- Y<sub>2</sub>ScZn<sub>6</sub>Al<sub>6</sub> (Fmmm, no. 69), -2.4% uniaxial strain along [001]: r2SCAN theoretical energy gap 0.0 eV